Calculated properties

Calculations on the Bi_{S} defect in famatinite Cu₃S₄Sb [I-42m, #121] (1 in 16) with r2SCAN-L yield a mean density of states in a window of roughly ±0.4 eV centred on EF of 0.363 states/eV per atom.

Calculations on the N_{S} defect (site 6 of 8) in Mo₂ReS₈V [Cm, #8] (1 in 16) with r2SCAN+D3(BJ) yield a mean density of states in a window of roughly ±0.4 eV centred on EF of 0.283 states/eV per atom.

With OFR2, we obtain for L12 Rh₃Ta a mean density of states in a window of roughly ±0.4 eV centred on EF of 0.612 states/eV per atom.

Calculations on the Zn_{Mg} defect (4-fold site) in CuMg₂Sc [P4mm, #99] (25% Zn) with EV93 yield a mean density of states in a window of roughly ±0.4 eV centred on EF of 0.608 states/eV per atom.